{"formula": "brookite TiO2 with 1 Zn for Ti and 1 O vacancy in 16 formula units", "case": "lowest arrangement found, stress-free", "xc": "HSE06 on r2SCAN+rVV10 geometries", "remark": "the same calculation in r2SCAN+rVV10 missed its lab check; these methods wrongly put other TiO2 phases below rutile; the brookite cell's phonons weren't tested", "energy with the rutile phase taken as zero [meV per formula unit]": -31.8}
{"formula": "unsupported (001) nanosheet comprising 2 cationic layers of m-Hf₀.₅Zr₀.₅O₂ (P21/c)", "case": "Hf and Zr alternating plane by plane, 2 surface O swapped for 2 F apiece on each side of a cell of area 27 Å²", "xc": "PBEsol on r2SCAN+rVV10 geometries", "remark": "not checked against measurements", "specific surface energy (mean of both faces, relative to the crystal and free HF and H2O at 0 K) [J/m2]": -0.9, "excess energy over the bulk monoclinic (P21/c) polymorph and free HF and H₂O molecules at 0 K [meV per cation]": -760.6, "bulk energy difference ΔE, parent phase minus monoclinic (P21/c) phase [meV per cation]": 0.1, "reaction energy relative to the bare film per O replaced by 2 F, consuming HF and releasing H₂O (negative if favorable) [eV]": -2.264, "abs(E_vac(top face) − E_vac(bottom face)) [eV]": 0.11}
{"formula": "bare molybdenum(110)", "case": "full inhibitor layer of benzoic acid (bound by PhCOOH → C7H5O2* + ½ H2), lateral cell area 1.54 nm², 2.0 molecules per square nanometre", "xc": "r2SCAN+rVV10", "work function [eV]": 3.89}
{"formula": "outward migration of atomic carbon at the silicon-terminated (011) surface of IrSi", "case": "axes b < a < c, 1.3 C atoms/nm², from its most stable site up to 2.15 Å deep to that on the surface", "xc": "BEEF-vdW + harmonic transition-state theory on rescaled rev-vdW-DF2 geometries and vibrations", "remark": "not checked against measurements; a whole plane shifted sideways, so it may depend on the slab's size", "log₁₀ rate constant (s⁻¹) at 200 °C": 5.2, "log₁₀ rate constant (s⁻¹) at 300 °C": 6.6, "log₁₀ rate constant (s⁻¹) at 400 °C": 7.6}
{"formula": "aqueous oxidation of the Si-H bond of Si(SiH3)(PH2)(OH)-H (a cluster model of silicon with phosphorus) by H2O2", "case": "3 more waters included explicitly, 1 mol dm⁻³ etchant, oxidation proceeds stepwise", "xc": "ωB97M-V/C-PCM//B3LYP-D4", "remark": "this method missed its lab check", "Gibbs free energy of the reactant complex relative to the separated reactants at 25 °C [kJ/mol]": 24.0, "Gibbs free energy of the intermediate (adduct) relative to the separated reactants at 25 °C [kJ/mol]": 82.6, "ΔG‡ of TS2 for H transfer with O–H formation, Si–H cleavage and O–O cleavage at 25 °C, measured from the separated reactants [kJ/mol]": 125.6, "ΔG of the product complex vs. separated reactants (25 °C) [kJ/mol]": -427.5}
{"formula": "α-alumina", "case": "substitutional Rh on the Al site (Rh(Al)), 1e20 neutral defects per cm³ at 300 K, in the relaxation time approximation", "xc": "HSE06 (partly with r2SCAN force constants) + T-matrix and Boltzmann transport", "remark": "the same calculation in r2SCAN missed its lab check", "phonon frequency f_50 at 50% of the accumulated κph [THz]": 4.3, "phonon mean free path (MFP) at which cumulative κ reaches 50% of the total [nm]": 46}
{"formula": "reaction Ru(cymene)(tmm)(g) + 7 N2H4(g) → Ru(s) + 14 HCN(g) + 17 H2(g)", "case": "cymene: p-cymene, tmm: trimethylenemethane", "xc": "rev-vdW-DF2", "remark": "this method missed its lab check, putting depositions too far uphill", "ΔEel for the reaction [eV]": 17.30, "Gibbs free energy of reaction at 200 °C and 1 bar partial pressure of each gas [eV]": -2.73, "Gibbs free energy of reaction at 300 °C and 1 bar partial pressure of each gas [eV]": -5.94, "Gibbs free energy of reaction at 400 °C and 1 bar partial pressure of each gas [eV]": -9.20}
{"formula": "(001) SrTiO₃/BaTiO₃ perovskite SL", "case": "3 and 1 cation planes in turn, stress-free, space group Cm", "xc": "r2SCAN+rVV10", "remark": "not checked against measurements; its symmetry isn't settled", "average Sr–ligand bond length [Å]": 2.757, "shortest Sr–X bond (X = any bonded atom) [Å]": 2.684, "ECoN(Sr)": 11.9, "maximum atomic displacement of Sr relative to its ideal position [Å]": 0.10, "average Ba–ligand bond length [Å]": 2.813, "shortest Ba–X bond (X = any bonded atom) [Å]": 2.750}